Simulation summary

formula & system & method & remark & result \\
\hline
the aqueous equilibrium [SiF(OH)3] + H2O ⇌ [SiF(OH)4]⁻ + H⁺ & - & ωB97M-V/C-PCM//B3LYP-D4 with no outer waters and a literature proton hydration energy & the same calculation in ωB97M-V/SMD missed its lab check & acid ionization constant (pK_a) at 25 °C 10.4 \\
dissociation C$_7$H$_5$NO$_4$ ⇌ C$_7$H$_4$NO$_4$⁻ + H⁺ in water & ligand, in any protonation state: dipicolinate & PBE0-D3(BJ)/SMD//B3LYP-D4 with no outer waters and a literature proton hydration energy & the same calculation in ωB97M-V/SMD missed its lab check; the method's mean absolute error on like measurements is 3.8 log units & acid ionization constant (pK_a) at 25 °C 3.0 \\
the aqueous equilibrium [Fe(C6H5N3)(H2O)5]³⁺ ⇌ [Fe(C6H5N3)(OH)(H2O)4]²⁺ + H⁺ & ligand, in any protonation state: benzotriazole & ωB97M-V/C-PCM//B3LYP-D4 with no outer waters and a literature proton hydration energy & the same calculation in ωB97M-V/SMD missed its lab check & acid ionization constant (pK_a) at 25 °C -15.5 \\
the aqueous equilibrium [Ru(NH3)(H2O)5]²⁺ ⇌ [Ru(NH3)(OH)(H2O)4]⁺ + H⁺ & - & PBE0-D3(BJ)/SMD//B3LYP-D4 with 12 explicit outer waters & the same calculation in ωB97M-V/SMD missed its lab check; the method's mean absolute error on like measurements is 2.2 log units & acid ionization constant (pK_a) at 25 °C 7.3 \\
reaction [GeF(OH)$_4$]⁻ + H$_2$O ⇌ [GeF(OH)$_5$]²⁻ + H⁺ in aqueous solution & - & ωB97M-V/C-PCM//B3LYP-D4 with no outer waters and a literature proton hydration energy & the same calculation in ωB97M-V/SMD missed its lab check & acid ionization constant (pK_a) at 25 °C 22.8 \\
the aqueous equilibrium [Pt(OH)4(H2O)2] ⇌ [Pt(OH)5(H2O)]⁻ + H⁺ & - & r²SCAN-D4/SMD//B3LYP-D4 with no outer waters and a literature proton hydration energy & the same calculation in ωB97M-V/SMD missed its lab check; the method's mean absolute error on like measurements is 4.0 log units & acid ionization constant (pK_a) at 25 °C 5.1 \\
reaction C$_3$H$_5$N$_2$⁺(aq) ⇌ C$_3$H$_4$N$_2$(aq) + H⁺(aq) & ligand, in any protonation state: imidazole & DLPNO-CCSD(T)/CBS//B3LYP-D4 plus ωB97M-V/SMD solvation with no outer waters and a literature proton hydration energy & the same calculation in ωB97M-V/SMD missed its lab check; the method's mean absolute error on like measurements is 3.2 log units & acid ionization constant (pK_a) at 25 °C 5.6 \\
dissociation C$_6$H$_6$O ⇌ C$_6$H$_5$O⁻ + H⁺ in water & ligand, in any protonation state: phenolate & PBE0-D3(BJ)/SMD//B3LYP-D4 with no outer waters and a literature proton hydration energy & the same calculation in ωB97M-V/SMD missed its lab check; the method's mean absolute error on like measurements is 3.8 log units & acid ionization constant (pK_a) at 25 °C 16.4 \\
the aqueous equilibrium [Cu(C5H7O2)(H2O)] ⇌ [Cu(C5H7O2)(OH)]⁻ + H⁺ & ligand, in any protonation state: acetylacetonate & DLPNO-CCSD(T)/CBS//B3LYP-D4 plus ωB97M-V/SMD solvation with no outer waters and a literature proton hydration energy & the same calculation in ωB97M-V/SMD missed its lab check; the method's mean absolute error on like measurements is 4.4 log units & acid ionization constant (pK_a) at 25 °C 11.8 \\
aqueous deprotonation with ligand loss [Ag(C$_3$H$_4$N$_2$)(H$_2$O)$_2$]⁺ → [Ag(C$_3$H$_4$N$_2$)(OH)] + H$_2$O + H⁺ & ligand, in any protonation state: imidazole & LC-ωPBE-D3(BJ)/SMD//B3LYP-D4 with no outer waters and a literature proton hydration energy & the same calculation in ωB97M-V/SMD missed its lab check; the method's mean absolute error on like measurements is 4.1 log units & acid ionization constant (pK_a) at 25 °C 10.4 \\
acid dissociation [AlF(H$_2$O)$_5$]²⁺ ⇌ [AlF(OH)(H$_2$O)$_4$]⁺ + H⁺ in water & - & ωB97M-V/SMD//B3LYP-D4 with 12 explicit outer waters plus a DLPNO-CCSD(T) correction found without them & the same calculation in ωB97M-V/SMD missed its lab check; the method's mean absolute error on like measurements is 1.9 log units & acid ionization constant (pK_a) at 25 °C 5.6 \\
reaction [Ru(C$_6$H$_5$O$_7$)(H$_2$O)$_3$](aq) ⇌ [Ru(C$_6$H$_5$O$_7$)(OH)(H$_2$O)$_2$]⁻(aq) + H⁺(aq) & ligand, in any protonation state: citrate & ωB97M-V/SMD//B3LYP-D4 with 12 explicit outer waters & this method missed its lab check; the method's mean absolute error on like measurements is 1.6 log units & acid ionization constant (pK_a) at 25 °C 5.2; standard reaction Gibbs energy at 25 °C 29.6 kJ/mol \\
loss of H⁺ from [TeOF$_3$(OH)$_2$]⁻ to give [TeO$_2$F$_3$(OH)]²⁻ in aqueous solution & - & DLPNO-CCSD(T)/CBS//B3LYP-D4 plus ωB97M-V/SMD solvation with no outer waters and a literature proton hydration energy & the same calculation in ωB97M-V/SMD missed its lab check; the method's mean absolute error on like measurements is 4.4 log units & acid ionization constant (pK_a) at 25 °C 10.4 \\
loss of H⁺ from [SeO$_3$(OH)]⁻ to give [SeO$_4$]²⁻ in aqueous solution & - & r²SCAN-D4/SMD//B3LYP-D4 with 12 explicit outer waters & the same calculation in ωB97M-V/SMD missed its lab check; the method's mean absolute error on like measurements is 2.6 log units & acid ionization constant (pK_a) at 25 °C 2.1 \\
acid dissociation [Cd(C$_3$H$_4$N$_2$)(H$_2$O)$_5$]²⁺ ⇌ [Cd(C$_3$H$_4$N$_2$)(OH)(H$_2$O)$_4$]⁺ + H⁺ in water & ligand, in any protonation state: imidazole & ωB97M-V/SMD//B3LYP-D4 with 12 explicit outer waters plus a DLPNO-CCSD(T) correction found without them & the same calculation in ωB97M-V/SMD missed its lab check; the method's mean absolute error on like measurements is 1.9 log units & acid ionization constant (pK_a) at 25 °C 8.9 \\
conversion of aqueous [ZrF(OH)(H$_2$O)$_6$]²⁺ to [ZrF(OH)$_2$(H$_2$O)$_4$]⁺ and H⁺ accompanied by loss of one H$_2$O & - & r²SCAN-D4/SMD//B3LYP-D4 with 12 explicit outer waters & the same calculation in ωB97M-V/SMD missed its lab check; the method's mean absolute error on like measurements is 2.6 log units & acid ionization constant (pK_a) at 25 °C 2.1 \\
reaction [SbCl$_2$(OH)(H$_2$O)](aq) ⇌ [SbCl$_2$(OH)$_2$]⁻(aq) + H⁺(aq) & - & ωB97M-V/SMD//B3LYP-D4 with 12 explicit outer waters plus a DLPNO-CCSD(T) correction found without them & the same calculation in ωB97M-V/SMD missed its lab check; the method's mean absolute error on like measurements is 1.9 log units & acid ionization constant (pK_a) at 25 °C 1.4 \\
reaction [WO$_2$(H$_2$PO$_4$)(OH)(H$_2$O)$_2$](aq) ⇌ [WO$_2$(HPO$_4$)(OH)(H$_2$O)$_2$]⁻(aq) + H⁺(aq) & ligand, in any protonation state: phosphate & PBE0-D3(BJ)/SMD//B3LYP-D4 with no outer waters and a literature proton hydration energy & the same calculation in ωB97M-V/SMD missed its lab check; the method's mean absolute error on like measurements is 4.1 log units & acid ionization constant (pK_a) at 25 °C -0.1 \\
aqueous equilibrium [CdCl3(H2O)3]⁻ ⇌ [CdCl3(OH)]²⁻ + 2 H2O + H⁺ & - & r²SCAN-D4/SMD//B3LYP-D4 with no outer waters and a literature proton hydration energy & the same calculation in ωB97M-V/SMD missed its lab check; the method's mean absolute error on like measurements is 4.0 log units & acid ionization constant (pK_a) at 25 °C 11.1 \\
aqueous deprotonation with ligand loss [Zn(C$_2$H$_3$O$_2$)(H$_2$O)$_5$]⁺ → [Zn(C$_2$H$_3$O$_2$)(OH)(H$_2$O)$_3$] + H$_2$O + H⁺ & ligand, in any protonation state: acetate & PBE0-D3(BJ)/SMD//B3LYP-D4 with no outer waters and a literature proton hydration energy & the same calculation in ωB97M-V/SMD missed its lab check; the method's mean absolute error on like measurements is 4.1 log units & acid ionization constant (pK_a) at 25 °C 10.2 \\
the aqueous equilibrium [NbF5(OH)]⁻ ⇌ [NbOF5]²⁻ + H⁺ & - & PBE0-D3(BJ)/SMD//B3LYP-D4 with 12 explicit outer waters & the same calculation in ωB97M-V/SMD missed its lab check; the method's mean absolute error on like measurements is 2.2 log units & acid ionization constant (pK_a) at 25 °C 0.5 \\
acid–base equilibrium [V(H$_2$O)$_6$]³⁺ ⇌ H⁺ + [V(OH)(H$_2$O)$_5$]²⁺ in aqueous medium & - & ωB97M-V/SMD//B3LYP-D4 with no outer waters and a literature proton hydration energy & this method missed its lab check; the method's mean absolute error on like measurements is 4.1 log units & acid ionization constant (pK_a) at 25 °C -7.5; standard reaction Gibbs energy at 25 °C -42.7 kJ/mol \\
the aqueous equilibrium [Al(NH2OH)(H2O)5]³⁺ ⇌ [Al(NH2OH)(OH)(H2O)4]²⁺ + H⁺ & ligand, in any protonation state: hydroxylamine & DLPNO-CCSD(T)/CBS//B3LYP-D4 plus ωB97M-V/SMD solvation with no outer waters and a literature proton hydration energy & the same calculation in ωB97M-V/SMD missed its lab check; the method's mean absolute error on like measurements is 4.4 log units & acid ionization constant (pK_a) at 25 °C -1.9 \\
aqueous equilibrium [Zr(OH)(H2O)6]³⁺ + H2O ⇌ [Zr(OH)2(H2O)6]²⁺ + H⁺ & - & ωB97M-V/SMD//B3LYP-D4 with no outer waters and a literature proton hydration energy & this method missed its lab check; the method's mean absolute error on like measurements is 4.1 log units & acid ionization constant (pK_a) at 25 °C -4.8; standard reaction Gibbs energy at 25 °C -27.4 kJ/mol \\